Crystal  Space group  System  Theory  Remark  Initial-state Au 4f binding-energy shift with respect to the Au_Si defect with charge -1 [eV]
diamond cubic Si  Fd-3m  Au on Si's site next to interstitial Li, charge -2, atom: Au with 4 Si at 2.33 to 2.40 Å and 1 Li at 2.40 Å, part of the defect  r²SCAN ΔSCF  such values missed their lab check, which had only other elements; the reference defect: the ground state's spin is unsure; one k-point can split like atoms by about 0.3 eV; the frozen core may make Au's shifts too large  -0.90